{"compound": "AgAl3", "space_group": "P4/nmm", "system": "(100) surface, 5.7 Å film", "method": "TM", "calculated bandgap [eV]": 0.0}
{"compound": "V6PtGa", "space_group": "Pm-3", "system": "point defect Zn_{Ga}, 1 of 4 replaced", "method": "r2SCAN+SOC", "density of states within about 0.4 eV of the Fermi energy [states/eV per atom]": 1.093}